Calculated properties

Within r²SCAN+rVV10 on rescaled r²SCAN geometries, P migration by the interstitial mechanism in TiSi [Pnma] (remark: not checked against measurements) is found to have a migration barrier for diffusion along [010] (without zero-point energy) of 1.47 eV and a migration barrier for diffusion along [010] (with zero-point energy from r2SCAN) of 1.46 eV.